Calculated properties

CCSD(T)//ωB97X-D3(BJ) predicts that gaseous TiFCl3 (name: trichlorofluorotitanium) (remark: not checked against measurements; a large triples correction) has an EA_adiab of 2.60 eV and an anion vertical electron detachment energy (VEDE) of 3.13 eV.

r2SCAN+rVV10 predicts that the reaction O-Hf(OMe)3* → O-HfH(OMe)2* + H2C=O (β-hydride elimination; following O-H* + Hf(OMe)4 → O-Hf(OMe)3* + MeOH; the grafted Hf is bonded to one O and one OH of the surface) on alpha-cristobalite SiO2 (101) surface, single silanol coverage 4.9 /nm² (1.63 nm² cell) (remark: not checked against measurements; the saddle may be that of another motion) has a reaction barrier of 2.47 eV, an Ea,rev (from adsorbed products) of 0.12 eV and an overall reaction barrier, maximum energy rise from any state to a subsequent state, including product desorption of 3.12 eV.

PBEsol at r2SCAN's lattice gives Si_Hf-Vac_Hf in monoclinic hafnium oxide (space group P21/c) (charge -4, C1 symmetry) a mean separation of the defect's silicon atom from 2 neighbouring oxygen atoms of 1.588 Å.

PBEsol gives Pca2₁ HfO2 with 6.25% Ta on cation sites and 3.12% N on anion sites (stress-free, one quasi-random Hf30Ta2O62N2 cell, uniform polarization reversal with the polar and spacer layers swapping roles) (remark: the same calculation in r2SCAN+rVV10 missed its lab check; real films switch at far lower fields) an intrinsic coercive field from the maximum slope of the switching path, forward of 14.7 MV/cm and an intrinsic Ec from the steepest slope of the path (backward) of 14.0 MV/cm.

r2SCAN + harmonic transition-state theory gives an As dangling bond (backed by one Al, one Ga and one In) near the interface of Al2O3 on As-terminated In0.5Ga0.5As(001) (1.0 Å into the In0.5Ga0.5As from interface 2, the lower As-terminated (001) face of In0.5Ga0.5As against Al2O3, total charge 0, reaction: As• + H2 → As-H + H) (remark: one path at one site in one model; the released atom ends up bonded, not free; only H's modes are counted, with one too many at the saddle; no tunnelling; not checked against measurements) a forward H/D kinetic isotope effect at 125 °C of 2.7 and a forward H/D kinetic isotope effect at 400 °C of 1.8.

transition-state theory on rev-vdW-DF2//r2SCAN+rVV10 gives the reaction MoCl5 → MoCl4* + Cl* at a full inhibitor layer of benzotriazole (bound by benzotriazole → C6H5N3*; 2.0 per nm²), less one molecule per cell, on clean Mo(110) surface (1.54 nm² cell, gas at 10 Pa) (remark: not checked against measurements; an upper limit; with estimated vibrations) a log10 of the reactive sticking coefficient at 400 °C of 0.0.

LDA predicts that rutile-structured TiO2 with 2 erbium substituted for titanium and 1 missing oxygen atom per 8 formula units (lowest arrangement found, stress-free, space group Imm2, the ideal rutile cell's axes a ≤ b) (remark: the same calculation in r2SCAN+rVV10 missed its lab check; undoped rutile TiO2 comes out much too soft) has a soft-mode frequency ωs in the a direction of 248 cm⁻¹, a soft-mode frequency (E ∥ b) of 248 cm⁻¹, a soft phonon frequency for polarization along c of 126 cm⁻¹, a relative contribution of the soft mode to the lattice dielectric constant along a of 0.32, a soft-mode fraction of the ionic dielectric tensor component ε_ion,bb of 0.32 and a c-axis soft-mode contribution normalized to the c-axis ionic dielectric constant of 0.16.

ωB97M-V//ωB97X-D3(BJ) gives dissociative electron capture by gaseous PbBr2 to give PbBr⁻ and atomic bromine (remark: not checked against measurements) a thermochemical threshold at 0 K of 1.53 eV.

optB86b-vdW gives a stack of α-In2Se3-type Ga2Se3 (fourfold side up), α-In2Se3-type Ga2Se3 (fourfold side down) and α-In2Se3-type Ga2Se3 (fourfold side up) (bottom to top) in AcBbA BcCaB CbAaC stacking (sites lettered from the bottom, anions in capitals) (remark: not checked against measurements) a lattice parameter fixed to that of the isolated monolayer of 3.800 Å, an interlayer binding energy per interface of 19.72 meV/Å^2, an electrostatic potential jump from the vacuum below to the vacuum above of 1148.4 mV and a perpendicular 2D polarization P⊥ (positive from bottom to top) of 10.168 pC/m.

r2SCAN+rVV10 on r2SCAN geometries gives borosilicate glass (4 B : 15 Si) with a single Ru interstitial (mean over cells' lowest sites) (remark: not checked against measurements; the glass is a bond-switching model; inside a band) a (3+/2+) defect level above the top of the valence band of -0.95 eV.

optB88-vdW//rev-vdW-DF2 gives I atom transfer from adsorbed SiFI3 to the Si-terminated Mo3Si(110) surface, leaving SiFI2* (remark: the same calculation in rev-vdW-DF2 missed its lab check; the barrier may be too low, as DFT didn't follow the whole path) an activation energy from the adsorbed reactant of 0.14 eV and a transition-state energy relative to the gas-phase reactant of -2.22 eV.

transition-state theory on rev-vdW-DF2//r2SCAN+rVV10 predicts that dicarbonyl(methylcyclopentadienyl)(nitrosyl)molybdenum adsorbed on amorphous Si3N4 film surface with NH2 and NH site densities of 4.3 and 4.3 nm⁻², respectively (1.16 nm² cell) (remark: not checked against measurements; one patch of a glass that a learned potential made; the slab has a lower form) has an Arrhenius parameter Ea of molecular desorption at 250 °C of 0.65 eV, a log10 of the molecular desorption rate constant in s⁻¹ at 150 °C of 10.3, a log10 of the molecular desorption rate constant in s⁻¹ at 250 °C of 11.8 and a log10 of the molecular desorption rate constant in s⁻¹ at 350 °C of 12.8.

r2SCAN + T-matrix and Boltzmann transport predicts that interstitial Fe in α-Al2O3 (space group R-3c) (charge +2, no free-carrier scattering, 1e20 defects/cm³) (remark: this method missed its lab check on dopants that give free carriers; the defect's scattering is probably a little low) has a mean phonon-defect scattering rate τ⁻¹ at 2 THz from the force-constant perturbation VK alone of 0.76 ns⁻¹, a mean phonon-defect scattering rate τ⁻¹ at 3 THz from the force-constant perturbation VK alone of 3.9 ns⁻¹, a mean phonon-defect scattering rate τ⁻¹ at 4 THz from the force-constant perturbation VK alone of 13 ns⁻¹, a mean phonon-defect scattering rate τ⁻¹ at 6 THz from the force-constant perturbation VK alone of 90 ns⁻¹, a mean phonon-defect scattering rate τ⁻¹ at 8 THz from the force-constant perturbation VK alone of 170 ns⁻¹ and a mean phonon-defect scattering rate τ⁻¹ at 12 THz from the force-constant perturbation VK alone of 190 ns⁻¹.

HSE06 (partly with r2SCAN force constants) + T-matrix and Boltzmann transport predicts that N_O in cubic indium oxide (charge +3, 2 unpaired electrons, N relaxed off the site, no free-carrier scattering, 1e20 defects/cm³) (remark: the same calculation in r2SCAN missed its lab check on dopants that give free carriers; the defect's scattering is probably a little low; leaves out scattering by the defect's spin or reorientation; rough, as an atom is too loosely held to be harmonic) has a lattice thermal conductivity at 300 K with a boundary scattering length of 20 nm of 3.09 W/(m·K), a lattice thermal conductivity at 300 K with a boundary scattering length of 100 nm of 4.39 W/(m·K) and a lattice thermal conductivity at 300 K with a boundary scattering length of 1000 nm of 6.45 W/(m·K).

RPBE//r2SCAN+rVV10 gives the etch step NF3(g) → F (on 3 W) + NF2 (on 1 W) (NF3 breaking its N-F bond) on bare WC(0001), ending in W (0.88 nm² cell) (remark: not checked against measurements) an E(TS) − E(adsorbed state) of 0.06 eV, a saddle-point energy relative to the separated reactants of 0.21 eV, an activation barrier in the reverse direction of 3.20 eV and an overall activation energy, taken as the largest climb from any state to a later one of 0.21 eV.

r2SCAN gives Si:Sb (Fd-3m, [Sb] = 3.9×10²⁰ cm⁻³, 0.781% of Si sites) (periodic array of neutral dopants, at the undoped r2SCAN lattice, no spin-orbit coupling) (remark: not checked against measurements) a Fermi energy measured from the bottom of the conduction band in the dopant-free host with as many added electrons and a uniform neutralizing background of 0.163 eV.

HSE06 predicts that substrate-free 1L 2H-WS2 with one Ru adatom (remark: such values missed their lab check) has a (1+/0) defect level above the top of the valence band of 0.93 eV, a (1+/0) defect level below the bottom of the conduction band of 1.44 eV, a position of the +1/0 defect transition level relative to E_vac of -5.19 eV, a (0/1-) defect level above the top of the valence band of 2.16 eV, a (0/1-) defect level below the bottom of the conduction band of 0.20 eV and a position of the 0/-1 defect transition level relative to E_vac of -3.95 eV.

rev-vdW-DF2 on r2SCAN+rVV10 geometries predicts that one antimony atom on an unsupported, defect-free monolayer of 1H-MoTe2 (remark: not checked against measurements) has a through-sheet diffusion barrier from where the atom lands of 2.80 eV.

rev-vdW-DF2 predicts that SiBr3 on tetragonal WSi2(112) with Si termination (remark: this method missed its lab check) has a formation energy relative to HBr(g), SiH4(g) and H2(g) of -3.61 eV.

r2SCAN predicts that a Ga atom (bonded to 4 O; 2.38 Å from the defect) at interstitial H (charge -1; as H on metal; nearest metals Ga at 1.6 Å, Ga at 2.0 Å, Ga at 2.4 Å, In at 3.1 Å and Ga at 3.2 Å) in amorphous oxide of In and Ga in the atomic ratio 1:5 (remark: not checked against measurements; a learned potential made the glass; usually not the lowest form at this charge; without the cell's charged background, about 0.2 eV higher per unit of positive charge; with the core hole its sign may differ) has a Ga 1s BE shift (initial state only) vs. mean Ga BE of the defect-free film of -0.32 eV and a defect-induced initial-state shift in the Ga 1s binding energy of the same atom of 0.08 eV.

r2SCAN+rVV10//rev-vdW-DF2 predicts that cyclo[CH(SiH2)CHCHCHCH] adsorbed on Ni/Si-terminated NiSi(010) (axes b < a < c) (remark: the same calculation in rev-vdW-DF2 missed its lab check) has a formation energy relative to SiH4(g), CH4(g) and H2(g) of 3.68 eV.

ωB97M-V//ωB97X-D3(BJ) gives the gas-phase dissociation Si(tBu)F2⁺ → Si(tBu)F⁺ + F (remark: not checked against measurements) a dissociation energy at 0 K of 5.92 eV.

RPBE//rev-vdW-DF2 gives the reaction SiBr2Cl* → SiBr2* + Cl* on Si-terminated ZrSi2(021) (axes c < a < b) (remark: not checked against measurements) a reaction energy with each species adsorbed separately of -0.68 eV.

ωB97X-D3(BJ) gives gaseous Ru(allyl)I (name: (allyl)iodoruthenium) a center-to-ligand Ru-C separation of 2.103 Å, a Ru–I separation of 2.576 Å and a I-Ru-allyl angle of 169 degrees.

PBEsol + Boltzmann transport with a constant mean free path predicts that cubic Lu4PdGa12 (space group Im-3m) (r2SCAN structure) (remark: the same calculation in r2SCAN missed its lab check) has an ordinary Hall effect (OHE) coefficient at 295 K (weak field, negative for electrons) of 7.13 ×10⁻¹⁰ m³/C.

ωB97M-V//r2SCAN+rVV10 predicts that the reaction SiHCl(g) → SiHCl* (addition to dangling bonds; one Si atom bonds to the bare site) at a bare Si atom on otherwise H-terminated 4H-SiC(11-20) (a neighbouring C bears H, 1.07 nm² cell) (remark: not checked against measurements) has a reaction energy relative to the separated reactants of -2.18 eV.

r2SCAN predicts that an O atom (bonded to 2 In, 1 Ga and 1 Zn; 2.76 Å from the defect) at interstitial H (charge -1; as a hydroxyl; nearest metals Zn at 2.5 Å, Ga at 2.9 Å, In at 2.9 Å, Ga at 2.9 Å and In at 3.0 Å) in amorphous InGaZnO_x (In/Ga/Zn molar ratio 3/1/2) (remark: such values missed their lab check; a learned potential made the glass; it may ionize in a larger cell; metals trap two of the electrons, and in HSE06 such forms are almost never as stable as charge +1) has a ¹⁷O quadrupolar coupling constant C_Q of 3.28 MHz and a quadrupolar asymmetry of 0.48.

LAK + Landauer transport gives a C11b MoSi2 bicrystal with Co-for-Mo substitution at its (112)[1-10] symmetric tilt boundary (4.89 solute atoms per nm²) (remark: the same calculation in r2SCAN missed its lab check on pure metals' clean boundaries; the functionals differ widely on the added resistance; may not be converged; sensitive to the cell, as the crystal has few channels) a segregation-induced change in GB specific resistance of 2.8 fΩ m², a specific resistance of 19.2 fΩ m², an average reflection probability R of 69.1 % and a specific Landauer conductance (per unit area) of 0.03597 ×10¹⁵ S/m².

RPBE ΔSCF on r2SCAN+rVV10 geometries predicts that a Si atom (bonded to 2 N and 2 C) of intact adsorbed SiMe2(NMe2)2 on clean W(110) surface (coverage 0.88 per nm²) (remark: not checked against measurements; at best metastable, as a reacted form is lower; the hole is probably overscreened in this small cell) has a core-level Si 2p3/2 binding-energy shift (relative to Si bonded to 2 N and 2 C in gaseous SiMe2(NMe2)2, after adding the adsorbate-free surface's work function) of 0.82 eV.

PBEsol gives Cr_Cu in fcc copper (remark: this method missed its lab check) an Ω_rel of 2.8 Å³, a formation energy sensitivity to equibiaxial tensile strain in the (111) plane, ∂E_form/∂ε of -38 meV/% and a formation energy change per unit tensile strain under [100] uniaxial stress of -5 meV/%.

ωB97M-V//ωB97X-D3(BJ) gives ion-pair production in the gas phase (e + Ru(CO)3(PF3) → CO⁺ + Ru(CO)2(PF3)⁻ + e) (remark: not checked against measurements) a thermochemical threshold at 0 K of 14.00 eV.

r2SCAN-D4//ωB97X-D3(BJ) gives the gas-phase formation of SiH(CH3)2(NHNH2) and CH4 from SiH(CH3)3 and N2H4 by protonolysis (remark: the same calculation in ωB97M-V missed its lab check on activation energies) a ΔH‡(298 K) relative to separated reactants on the singlet surface of 177.3 kJ/mol.